Formula & Symmetry & System & Theory & Average volume per atom [Å^3/atom] \\
\hline
Na6CdSn2 & C2/m & at 6 GPa & revTPSS & 23.3 \\